First-principles data

RPBE ΔSCF on r2SCAN+rVV10 geometries gives a surface Cu atom (bonded to 8 Cu, and to C and In of the adsorbate; 0.2 Å above the adsorbate-free surface's top heavy atom; one of 2 alike) beside reacted InMe3 (split into CH3In (on Cu) and 2 × CH3 (on Cu)) on bare (100)-oriented copper surface (coverage = 0.99/nm2) (remark: its lab check passed, but had no case like this; other products may be lower) a core-level Cu 2p3/2 binding energy (from the Fermi level, calibrated to one measured line) of 932.77 eV and a core-level Cu 2p3/2 binding-energy shift (relative to the substrate's own line) of -0.04 eV.